With DFT (LDA), we obtain for WMo3S4Se2Te2 (P3m1) (P3m1 ordering, 4% unlike pairs) (remark: doubtful: it includes the strain energy of another functional's geometry) an energy of formation of -0.79 eV per atom. Calculations on Sb2Ga2SSe5 (P-3m1) (uniaxial [11-20] strain of +1%) with r2SCAN+D3(BJ) yield a lattice constant a of 3.812 Å, a lattice constant c of 18.79 Å, a density of 5.652 g/cm³, a mean distance to the nearest neighbour of 2.663 Å, a shortest distance from Sb to its first shell of neighbours of 2.738 Å and a longest distance from Sb to its first shell of neighbours of 2.868 Å. Calculations on SrIr2Si2 (I4/mmm) with DFT-PBEsol yield a lowest optical phonon at the zone centre (negative if imaginary) of 132.6 cm⁻¹. Calculations on TlTaF6 (R-3m) with PET-MAD-S 1.6 (machine-learned potential) yield a lowest optical phonon at the zone centre (negative if imaginary) of -73.72 cm⁻¹.